Computed values

isotropic Eliashberg theory in PBEsol run on Heusler Cu₂ZrAl finished: superconducting T_c within the isotropic approximation to Eliashberg theory = 0.1 K